Computed values

PBEsol+D3(BJ)-ATM gives MoN (molybdenum mononitride) (Pm-3m) a DOS near EF (about ±0.4 eV) of 0.362 states/eV per atom. HISS predicts that C substituting for N (site 1 of 2) in Al5N4As (Cm) (1 in 12) has a DOS near EF (about ±0.4 eV) of 0.025 states/eV per atom.